First-principles data

Compound & Symmetry & System & Method & Remark & Formation energy [eV] \\
\hline
SnSiO$_{4}$ & Cmmm & neutral Sn vacancy, in-plane biaxial strain of +2%, (001)-oriented ({001} in the tetragonal setting), supercell size 24 atoms, elemental reference states & SevenNet-l3i5 (machine-learned potential) & - & 8.07 \\
chalcopyrite ZnGeAs$_{2}$ & - & neutral native Ge interstitial, relative to the pure elements, supercell of 32 atoms & DFT-LDA & doubtful: it includes the strain energy of another functional's geometry & 2.24 \\
K$_{2}$Ga$_{3}$ & I4/mmm & neutral K vacancy (16-fold site), 30-atom simulation cell, K-rich chemical potentials & PET-OMAD-S (machine-learned potential) & - & 0.46 \\
W3MoSe8 & Pmm2 & neutral W vacancy (site 3 of 3), 24-atom cell, from the pure elements & DFT-LDA & doubtful: it includes the strain energy of another functional's geometry & 5.03 \\
Ge$_{4}$Si & C2/m & neutral Si on the Ge site (site 2 of 4), 30-atom simulation cell, Si-rich chemical potentials & PET-MAD-S 1.6+D3(BJ) (machine-learned potential) & - & 0.01 \\
Ca$_{2}$GeO$_{4}$ & P2$_{1}$/c & neutral O vacancy (site 4 of 4), relative to the pure elements, supercell of 28 atoms & optB88-vdW & doubtful: it includes the strain energy of another functional's geometry & 3.51 \\
Ge$_{2}$SiN$_{4}$ & I$\bar{4}$2d & neutral Ge on the Si site, relative to the pure elements, supercell of 28 atoms & PBE+D3(BJ) & doubtful: it includes the strain energy of another functional's geometry & 2.58 \\
Si$_{4}$Ge$_{3}$C & P$\bar{4}$3m & neutral C vacancy, relative to the pure elements, supercell of 32 atoms & DFT-LDA & doubtful: it includes the strain energy of another functional's geometry & -0.02 \\